First-principles data

Q: What does DFT-LDA give for RP-structured Ca2HfO4 (stress-free, space group Pbca, the ideal Ruddlesden-Popper cell's axes a ≤ b, single domain at 0 K and fixed strain) (remark: not checked against measurements)?
A: The dielectric constant along b between fields of ±1 MV/cm is 19.6, the induced polarization ΔP along b at E = 1 MV/cm is 1.65 μC/cm2 and the stored energy density U under an electric field of 1 MV/cm along b is 0.82 J/cm³.

Task: estimate the DFT-LDA result for Gd–Si co-doped polar o-phase Hf0.5Zr0.5O2 (Pca2_1) with Gd on 6.25% and Si on 3.12% of cation sites, compensated by vacancies on 1.56% of O sites (stress-free, one quasi-random Zr15Hf14Gd2SiO63 cell, uniform polarization reversal with oxygen crossing the cation planes, through Pbcm) (remark: the same calculation in r2SCAN+rVV10 missed its lab check; real films switch at far lower fields).
Answer: intrinsic coercive field from the maximum slope of the switching path, forward 20.6 MV/cm and theoretical intrinsic coercivity from the steepest slope of the polarization-reversal path, backward 23.3 MV/cm

Q: What does HSE give for a N antisite on the Al site (NAl) in AlN (charge -2, spin 1, about Cs symmetry, nucleus: N with 1 N at 1.33 Å, part of the defect and with the most spin)?
A: The ¹⁴N A-tensor eigenvalue of smallest magnitude is -13.3 MHz, the principal component of A(¹⁴N) with the second-largest magnitude is 44.4 MHz, the ¹⁴N HFC tensor principal value of greatest magnitude is 45.8 MHz and the core-polarization correction to the ¹⁴N Fermi-contact hyperfine coupling is -37.5 MHz.

Q: What does ωB97M-V/SMD//B3LYP-D4 give for HF2⁻-mediated Si–O bond scission in the SiO2 model cluster Si(OSiH3)2Cl-OSiH3 in water (3 further explicit waters, etchant at 1 mol/L, associative path) (remark: this method missed its lab check)?
A: The gas-phase ΔEel part of the activation Gibbs energy at 25 °C is -67.3 kJ/mol, the solvation part of ΔG_act (continuum model, T = 25 °C) is 42.4 kJ/mol, the vibrational zero-point term in the activation Gibbs energy at T = 25 °C is 10.5 kJ/mol, the thermal contribution to the activation enthalpy (excluding zero-point energy) at 25 °C is 1.7 kJ/mol and the −TΔS‡ at 25 °C is 57.1 kJ/mol.

Q: What does TASK give for O vacancy in the vicinity of the a-InGaZn4O7/a-HfO2 interface (1.8 Å into the amorphous HfO2 from interface 1, at a site bonded to 3 Hf) (remark: one site in one model; shallow levels aren't counted; the defect moves or rebonds away from this site; a lower structure may be missing)?
A: The stable charge state q for any EF in the a-InGaZn4O7 gap is 2 e.

Task: estimate the r2SCAN+rVV10 result for a top Hf atom (originally bonded to 6 O) carrying 2 acnac (the surface has 2 H on its O atoms; acnac = 4-iminopent-2-en-2-olate) on clean m-HfO2(-111) (1.31 nm² cell) (remark: a state may be metastable).
Answer: atomic charge of Hf from Bader analysis 2.76 e, total Bader charge of the ligands -1.38 e, Hf atom outward displacement 0.04 Å, shortest bond length between the Hf atom and the surface 2.05 Å and residual coordination number of the Hf atom to the surface 5

Task: estimate the HSE06 on r2SCAN+rVV10 geometries result for a bilayer of WSSe (Se-W-S from the bottom) on MoSSe (Se-Mo-S from the bottom) in AbA BaB stacking (sites lettered from the bottom, anions in capitals, strained to a common lattice) (remark: not checked against measurements).
Answer: theoretical energy band gap 1.06 eV

Task: estimate the r2SCAN+rVV10 on rev-vdW-DF2 geometries result for an ordered monolayer of the amine C12H27N (R-NH2 → RNH2*, R = dodecyl) on clean monoclinic ZrO2(-111) (2.25 molecules per nm², 1 per cell) (remark: this kind of calculation missed its lab check; such changes were mostly too negative).
Answer: change in work function after coating, taken as the vacuum-level step with band bending neglected -1.34 eV

Task: estimate the r²SCAN result for Sn on the Ta site (SnTa) in B-Ta2O5.
Answer: no. of unpaired e⁻ (charge 0) 1, no. of unpaired e⁻ (charge -1) 0.0 and Sn site-projected magnetic moment inside the PAW augmentation sphere, defect charge 0 -0.01 μB

Task: estimate the PBEsol on HSE06 geometries result for a Si dangling bond (backed by two Si and one O) (charge 0; spin moment 1 μB; 0.8 Å into the Si from the interface; nearest its centre are Si at 0.0 Å, O at 1.6 Å and Si at 2.3 Å) in a stack of Si(001) with an overlayer of SiO2 (model 3) (remark: atoms' shifts narrowly missed their lab check; one small model of the interface).
Answer: change in initial-state Si 2p binding energy caused by the defect at one atom 4.0 Å from its centre 0.01 eV

Q: What does r2SCAN+rVV10//rev-vdW-DF2 give for adsorbed Ir(CH2CCH2)(CO)3 on Ir(211) (remark: the same calculation in rev-vdW-DF2 missed its lab check; some starts fell apart, so it may be short-lived)?
A: The ΔE_form (ref. Ir(s), CH4(g), H2O(g), H2(g)) is 5.90 eV.

Q: What does GGA-PBEsol give for the [001] step on the (110) surface of MoSi2 (C11b structure, unreconstructed, one layer high, from the vicinal (210) surface with terraces 6.8 Å wide, mean over the Si atoms with 6 neighbours within 3.13 Å)?
A: The outward displacement from the bulk position normal to the vicinal surface is -0.02 Å and the mean bond-length relaxation (d − d_bulk)/d_bulk is -0.4 %.